Simulation summary

Compound & Case & Method & Remark & log10 k_fwd (s⁻¹) at 200 °C & log10 k_fwd (s⁻¹) at 300 °C & log10 k_fwd (s⁻¹) at 400 °C & log10 of the backward rate constant in site⁻¹ s⁻¹ at 300 °C and unit coverages \\
\hline
cyclo[C(CH2CH2)CHCHCHCHCH]_ads → cyclo[C(CHCH2)CHCHCHCHCH]_ads + H_ads at the ruthenium (10-15) surface & - & harmonic transition-state theory on optB88-vdW//rev-vdW-DF2 & the same calculation in rev-vdW-DF2 missed its lab check on barriers & 8.8 & 9.5 & 10.1 & 2.5 \\
SiH2OC(CH3)(CHC(CH3)(O))* → acac* + SiH2* on Mo(111) & acac: acetylacetonate & harmonic transition-state theory on optB88-vdW//rev-vdW-DF2 & the same calculation in rev-vdW-DF2 missed its lab check on barriers; the barrier may be too low, as DFT didn't follow the whole path & 8.5 & 9.3 & 9.9 & 4.8 \\